We ran HSE on a Li-on-Al substitution in wurtzite AlN (charge 0, spin 1, about Cs symmetry, nucleus: Al with 4 N at 1.87 to 1.91 Å, 1.91 Å from the atom with the most spin) and found that its ²⁷Al quadrupolar coupling constant is 6.19 MHz, its nuclear quadrupole coupling asymmetry η is 0.36, its Voronoi spin population of the atom is 0.000 electrons, its l = 0 projected spin population in the atom's PAW sphere is -0.003 electrons, its l = 1 component of the spin population in the atom's PAW sphere is -0.004 electrons and its Nd↑ − Nd↓ in the atom's PAW sphere is 0.004 electrons.
When a Ge–C defect pair (Ge_Al–C_O) in alpha-Al₂O₃ [R-3c] (charge 0, spin 1/2, about C1 symmetry, nucleus: Al with 5 O at 1.86 to 2.05 Å and 1 C at 2.03 Å, 2.03 Å from the atom with the most spin) is calculated with r2SCAN on HSE06 geometries, the ²⁷Al quadrupolar coupling constant is -6.31 MHz and the Voronoi spin population of the atom is 0.038 electrons.